DFT results

InSn$_2$As$_2$ (#166) by r2SCAN, from the Fermi surface -> mean plasma frequency in r2SCAN 5.10 eV
Sn$_2$GeAs$_2$ (#166) by r2SCAN, from the Fermi surface -> mean plasma frequency in r2SCAN 5.28 eV
In2Sn2Sb3 (R-3m) by r2SCAN, from the Fermi surface -> mean plasma frequency in r2SCAN 5.87 eV
Sb$_2$Te$_5$ (#166) by r2SCAN, from the Fermi surface -> mean plasma frequency in r2SCAN 8.27 eV
Ba$_2$IrB (#63) by r2SCAN, from the Fermi surface -> mean plasma frequency in r2SCAN 3.47 eV
HgNbS2 (P63/mmc) by r2SCAN, from the Fermi surface -> mean plasma frequency in r2SCAN 3.13 eV
NaSn$_2$As$_2$ (#166) by r2SCAN, from the Fermi surface -> mean plasma frequency in r2SCAN 2.68 eV
SbTe$_4$ (#11) by r2SCAN, from the Fermi surface -> mean plasma frequency in r2SCAN 5.43 eV